Simulation summary

eta-Nb₃Fe₃N [Fd3̄m], (100) surface, terminated by half a layer of Nb over Nb | r²SCAN | on-site magnetic moment μ of the outermost Fe atoms 2.93 μ_B
NiV2S4 [C2/m], (100) surface, ending in half a plane of Ni over S | r²SCAN | on-site magnetic moment μ of the outermost Ni atoms 0.82 μ_B | on-site magnetic moment μ of the outermost V atoms 1.48 μ_B
YbCrO3 [Pnma], (100) surface, ending in 2 O over Yb | r²SCAN | on-site magnetic moment μ of the outermost Yb atoms 0.73 μ_B | on-site magnetic moment μ of the outermost Cr atoms 2.02 μ_B
MoO(HSO₄)(SO₄) [P2₁/c], (100) surface, terminated by O over O and S | r2SCAN+U+rVV10 | on-site magnetic moment μ of the outermost Mo atoms 0.42 μ_B
Sr2NiO4 [Fd-3m], (100) surface, ending in half a plane of Sr over 2 O | r²SCAN | on-site magnetic moment μ of the outermost O atoms 0.55 μ_B | on-site magnetic moment μ of the outermost Ni atoms 1.98 μ_B
NaNpO₂(CO₃) [Pmn2₁], (110) surface, terminated by O over half a layer of Np₂O₄, C, O and O | r²SCAN | on-site magnetic moment μ of the outermost Np atoms 1.53 μ_B
double perovskite Sr₂NiTeO₆ [C2/m], (110) surface, terminated by half a layer of Ni over O | r2SCAN+U | on-site magnetic moment μ of the outermost Ni atoms 1.53 μ_B
triple perovskite Ba₃NiNb₂O₉, (0001) surface, terminated by half a layer of Ni over BaO₃ | r2SCAN+U | on-site magnetic moment μ of the outermost Ni atoms 1.50 μ_B
Ba₂CuF₆ [Cmce], (110) surface, terminated by F over Ba | r²SCAN | on-site magnetic moment μ of the outermost Cu atoms 0.75 μ_B
Ba₄CoNbO₈ [Cmmm], (111) surface, terminated by O over 2 Ba | r2SCAN+U | on-site magnetic moment μ of the outermost Co atoms 2.80 μ_B
Eu₂W₃O₁₂ [C2/c], (001) surface, terminated by O over WO | r²SCAN | on-site magnetic moment μ of the outermost Eu atoms 5.98 μ_B
AlCr₃VS₈ [R3m], (112̄0) surface, terminated by half a layer of Cr₂S₄ over AlCrVS₄ | r²SCAN | on-site magnetic moment μ of the outermost Cr atoms 1.89 μ_B | on-site magnetic moment μ of the outermost V atoms 1.43 μ_B
D023 MnPd₃, (101) surface, terminated by half a layer of Pd over Mn, Pd and Pd | r²SCAN | on-site magnetic moment μ of the outermost Mn atoms 4.27 μ_B
Ca₂ScRuO₆ [P2₁/c], (010) surface, terminated by O over O and Ca | r²SCAN | on-site magnetic moment μ of the outermost Ru atoms 1.35 μ_B
Ni₃Se₄O₁₀Cl₂ [C2/m], (010) surface, terminated by half a layer of NiCl₂ over 3 O | r2SCAN+U | on-site magnetic moment μ of the outermost Ni atoms 1.63 μ_B
Sr2Cu(BO3)2 [P21/c], (21-1) surface, ending in O (out of BO2) over O (out of BO), B (out of BO), BO (out of BO2) and Sr2O2 | r²SCAN | on-site magnetic moment μ of the outermost Cu atoms 0.66 μ_B
CaCoTe₂O₈ [Cmmm], (010) surface, terminated by 2 O over CaCoTe₂O₄ | r2SCAN+U | on-site magnetic moment μ of the outermost Co atoms 2.58 μ_B
FeCo₃ [Fm3̄m], (111) surface, terminated by half a layer of Fe over Co | r²SCAN | on-site magnetic moment μ of the outermost Fe atoms 3.15 μ_B | on-site magnetic moment μ of the outermost Co atoms 2.04 μ_B
MnCo₅Al₆ [Cmmm], (100) surface, terminated by MnCo₅Al₆ over MnCo₅Al₆ | r²SCAN | on-site magnetic moment μ of the outermost Co atoms 1.17 μ_B | on-site magnetic moment μ of the outermost Mn atoms 3.91 μ_B
C26H24MnN6O2S2 [P-1], (001) surface, ending in half a plane of Mn over H, CN, N, C, C2H and HN | r2SCAN+rVV10 | on-site magnetic moment μ of the outermost Mn atoms 3.80 μ_B
pyrochlore Bi₂Ru₂O₇, (100) surface, terminated by half a layer of Bi₂Ru₂ over O | r²SCAN | on-site magnetic moment μ of the outermost Ru atoms 0.85 μ_B
Sr₂GdO₄ [Pbam], (101) surface, terminated by O over O | r²SCAN | on-site magnetic moment μ of the outermost O atoms 0.17 μ_B | on-site magnetic moment μ of the outermost Gd atoms 6.63 μ_B
Sc₄TeSe [P2₁/m], (100) surface, terminated by Sc over Sc and Se | r²SCAN | on-site magnetic moment μ of the outermost Sc atoms 0.18 μ_B
Fe₃AlC [R3̄m], (011̄2) surface, terminated by half a layer of Fe over FeAlC | r²SCAN | on-site magnetic moment μ of the outermost Fe atoms 2.63 μ_B